Simulation summary

SiC [F-43m], in tension along [210], other stresses relaxed by r²SCAN => smallest silicon–carbon separation at maximum stress between atoms that were neighbours at zero strain 1.87 Å, max. Si-C interatomic distance at max. stress (zero-strain neighbor list) 2.18 Å